Calculated properties

| Formula | Symmetry | Method | CoNiP–CoCuP mixing energy (P4/nmm endmembers as reference) [meV/atom] |
|---|---|---|---|
| Co₂CuNiP₂ | P4̄m2 | RPA@r2SCAN | 7.813 |